## low-cristobalite SiO₂(101) (single-silanol coverage: 4.9 nm⁻²), band of the antisymmetric deformation of CH3 bonded to Si (6 modes per cell) at the reacting site before the step O-SiMe3* + SiH2Cl2 → O-SiH2Cl* + SiMe3Cl (earlier: SiMe3(NMe2) binds at O-H and loses NMe2 as HNMe2), A_cell = 1.6 nm²
r²SCAN+rVV10 results
remark: such values missed their lab check in r2SCAN+rVV10
harmonic frequency ω of the band's lowest-frequency mode: 1434 1/cm
harmonic vibrational frequency of the band's highest mode: 1465 1/cm
harmonic IR band position for out-of-plane polarization: 1460 1/cm
harmonic vibrational frequency (E ∥ surface): 1449 1/cm